Calculated properties

Q: What does LDA give for LiCdPtSn (space group F-43m)?
A: The energy of formation is -0.5 eV per atom.

Task: estimate the PET-OMat-S (machine-learned potential) result for Mn3Co3Pt2 (space group P-4m2).
Answer: energy of formation -0.1 eV per atom

Task: estimate the WC result for tetragonal Cu₃S₂ (space group P4mm, #99).
Answer: energy of formation -0.2 eV per atom

Q: What does GGA-PBEsol give for trigonal Mg₂CdZnO₄ (space group P3m1, #156)?
A: The energy of formation is -2.0 eV per atom.

Task: estimate the PBE+U result for trigonal MgAgCrF₆ (space group P321, #150).
Answer: energy of formation -2.8 eV per atom

Q: What does r²SCAN give for trigonal Ta₂VC₃ (space group P-3m1, #164)?
A: The energy of formation is -0.7 eV per atom.

Q: What does GGA-PBE give for tetragonal Cs₂AuScI₆ (space group P4/mmm, #123)?
A: The energy of formation is -1.2 eV per atom.

Q: What does vdW-DF-C09 give for cubic Ba₃AsSb (space group Pm-3m, #221)?
A: The energy of formation is -0.9 eV per atom.

Q: What does r²SCAN give for trigonal Bi₅AsSe₄Te₅ (space group P3m1, #156) (remark: doubtful: it includes the strain energy of another functional's geometry)?
A: The energy of formation is -0.3 eV per atom.

Task: estimate the GGA-PBEsol result for In2Ga2AlAs5 (space group C2).
Answer: energy of formation -0.3 eV per atom

Task: estimate the GGA-PBEsol result for orthorhombic LiIrAu (space group Imma, #74).
Answer: energy of formation 0.0 eV per atom

Task: estimate the PET-MAD-S 1.6+D3(BJ) (machine-learned potential) result for hexagonal MgZnNF (space group P-6m2, #187).
Answer: energy of formation -1.5 eV per atom